Simulation summary

| Compound | Symmetry | Method | Atomic volume [A^3/atom] |
|---|---|---|---|
| Mo₂Zn₂C | P6₃/mmc, #194 | PET-OMAD-S (machine-learned potential) | 14 |
| Ta3AlB8 | P6/mmm | LDA | 9 |